Simulation summary

S on O's site near the interface of amorphous HfO2 on monolayer MoS2, 1.4 Å into the amorphous HfO2 from interface 2, at a site bonded to 3 Hf by r2SCAN+rVV10 (remark: one site in one model; a metastable level in HSE06; the glass itself may hold the carrier; includes a wider rearrangement of the stack; not converged with the cell's size; an unsure charge correction; the same calculation in HSE06 missed its lab check) => ε(+6/+5) − E<sub>VBM</sub> (monolayer MoS<sub>2</sub>) 0.13 eV
an S vacancy with added Cl near the interface of amorphous Al2O3 on monolayer MoS2, 1.5 Å into the monolayer MoS2 from interface 1 by r2SCAN+rVV10 (remark: one site in one model; one charge is only metastable; a broken-symmetry spin state; the same calculation in HSE06 missed its lab check) => ε(-1/-2) − E<sub>VBM</sub> (monolayer MoS<sub>2</sub>) 2.06 eV
interstitial H near the interface of amorphous SiO2 on monolayer MoS2, 0.4 Å into the monolayer MoS2 from interface 1, bonded to 1 O at charge +1, bonded to 1 S at charge -1 by HSE06+D3(BJ) (remark: one site in one model; this method missed its lab check) => ε(0/-1) − E<sub>VBM</sub> (monolayer MoS<sub>2</sub>) 1.88 eV, adiabatic (0/-1) trap level below the monolayer MoS<sub>2</sub> conduction band 0.24 eV, (0/-1) charge transition level above the a-SiO<sub>2</sub> VBM 4.58 eV, E<sub>CBM</sub>(a-SiO<sub>2</sub>) − ε(0/-1) 2.89 eV